Tantalum incorporated on the zirconium sublattice in ZrMoS2Te2 in Cm (25% Ta doping) was studied in rev-vdW-DF2, where its average DOS within approximately ±0.4 eV of the Fermi level equals 0.631 states/eV per atom.
Within DFT (PBEsol), calcium manganese nickel arsenide (Ca2MnNi4As3) in P-4m2 (remark: not the ground state) is found to have an average DOS within approximately ±0.4 eV of the Fermi level of 0.667 states/eV per atom, a spin polarization P close to the Fermi level of 3.06 % and a highest spin moment of any atom of 3.307 Bohr magnetons.
Within hybrid DFT (HSE06), a neutral Bi vacancy (9-fold site) in Ba7Bi3O2 in I4/mmm (24-atom cell) is found to have an average DOS within approximately ±0.4 eV of the Fermi level of 0.526 states/eV per atom.
A neutral phosphorus monovacancy (next to 2 Sc and 4 Y) in yttrium scandium phosphide (Y4ScP5) in I4/m (30-site supercell) was studied in hybrid DFT (HSE06), where its average DOS within approximately ±0.4 eV of the Fermi level equals 0.170 states/eV per atom.
Within r2SCAN+SOC, Y2IrIn intermetallic in P4/mmm is found to have an average DOS within approximately ±0.4 eV of the Fermi level of 0.522 states/eV per atom.
Within SOGGA, Hf4CuP in P4/mcc is found to have an average DOS within approximately ±0.4 eV of the Fermi level of 0.831 states/eV per atom.
A neutral magnesium monovacancy in MgYAgCu intermetallic in F-43m (32-site supercell) was studied in hybrid DFT (HSE06), where its average DOS within approximately ±0.4 eV of the Fermi level equals 0.581 states/eV per atom.
Barium incorporated on the calcium sublattice in CaNi3Al2 intermetallic in P6/mmm (1/6 substitution) was studied in r2SCAN+rVV10, where its average DOS within approximately ±0.4 eV of the Fermi level equals 0.424 states/eV per atom.
MnNi14Sn intermetallic in P4/mmm was studied in SOGGA, where its average DOS within approximately ±0.4 eV of the Fermi level equals 1.379 states/eV per atom, its spin polarization P close to the Fermi level equals -40.25 % and its highest spin moment of any atom equals 3.194 Bohr magnetons.
Within DFT (LDA), hafnium zirconium nickel silicide (Hf2ZrNi2Si3) in C2/m is found to have an average DOS within approximately ±0.4 eV of the Fermi level of 0.538 states/eV per atom.
Within DFT (PBEsol), Te substituting for Sb in Cu3SbSe4 in I-42m (1 in 4) is found to have an average DOS within approximately ±0.4 eV of the Fermi level of 0.411 states/eV per atom.
Within HSEsol, a neutral interstitial krypton atom in barium silver bismuth arsenide (Ba2Ag4BiAs3) in P-4m2 (30-site supercell) is found to have an average DOS within approximately ±0.4 eV of the Fermi level of 0.204 states/eV per atom.
Within DFT (PBEsol), Bi3Sb5P6Se2 in Cm is found to have an average DOS within approximately ±0.4 eV of the Fermi level of 0.349 states/eV per atom and a ΔH_mix relative to Bi4P3Se (Pm) and Sb4P3Se (Pm) of -0.640 meV/atom.
Within hybrid DFT (HSE06), Pd9AgSn2 intermetallic in P4/mmm is found to have an average DOS within approximately ±0.4 eV of the Fermi level of 0.502 states/eV per atom.
Within hybrid DFT (HSE06), cadmium incorporated on the titanium sublattice in AlB2-type TiB2 (1/8 substitution) is found to have an average DOS within approximately ±0.4 eV of the Fermi level of 0.139 states/eV per atom.
Within rev-vdW-DF2, Sb2AsS2 in C2/m is found to have an average DOS within approximately ±0.4 eV of the Fermi level of 0.047 states/eV per atom.